First-principles data

MoO [P42/mmc]; r2SCAN+U; maximum local moment m_max: 2.01 μ_B; magnetic polarization J: 0.00 T; energy gain of the FM state over the most stable alternative spin configuration: -395 meV per magnetic atom
Rh6VO4(PO4)5 [Amm2]; HSE06; computed band gap including spin-orbit coupling: 2.45 eV
BaPb14Ti16SnO48 [P4mm]; r2SCAN; formation enthalpy: -2.59 eV per atom
rutile ZnF2 [P42/mnm], temperature: 900, bands: hse06, carriers: holes, doping: 19; phonons at Γ and the response to a field (r2SCAN); DC dielectric constant specified in the AMSET settings: 7.6; effective polar phonon energy: 51 meV
Ti3Sn7O20 [Cmmm]; TASK; computed difference between the minimum direct gap and the fundamental gap with the TASK functional: 0.00 eV
MnGeO4(130) slab [Cmmm]; r2SCAN (remark: may be polar); surface energy σ: 1.36 J/m^2
Bi2SeS2 [Pnma]; HSE06; computed E_g^dir: 1.91 eV
HoB12 [Fm-3m]; r2SCAN; formation enthalpy: -0.28 eV per atom